Simulation summary

Si on C's site near the interface of nitrided SiO2 on the polar faces of 4H-SiC, 5.8 Å into the 4H-SiC from interface 2, the C face, (000-1), of 4H-SiC against nitrided SiO2, at a site bonded to 4 Si | r2SCAN (remark: one site in one model; shallow levels aren't counted) | lowest-formation-energy charge state with the Fermi level at the valence band edge of 4H-SiC: 1 e | q at EF = E_CBM (4H-SiC): 0.00 e